Calculated properties

1. the reaction BHCl* → BH* + Cl* on Rh(211): rev-vdW-DF2 breaking B-Cl bond distance at the TS 2.52 Å, magnitude of the TS imaginary frequency with the slab atoms held fixed 99 1/cm, net atomic Bader charges summed over the adsorbate in the transition state -0.15 e, ZPE correction to E<sub>a</sub>,fwd -0.01 eV
2. the reaction BH2Cl* → BH2* + Cl* on Mo(110): rev-vdW-DF2 (remark: the saddle has no imaginary mode on a rigid slab) breaking B-Cl bond distance at the TS 2.02 Å, net atomic Bader charges summed over the adsorbate in the transition state -0.82 e, ZPE correction to E<sub>a</sub>,fwd -0.03 eV
3. *BH<sub>2</sub>Cl → *BH<sub>2</sub> + *Cl over Ru(0001): rev-vdW-DF2 breaking B-Cl bond distance at the TS 2.41 Å, magnitude of the TS imaginary frequency with the slab atoms held fixed 144 1/cm, net atomic Bader charges summed over the adsorbate in the transition state -0.48 e, ZPE correction to E<sub>a</sub>,fwd -0.03 eV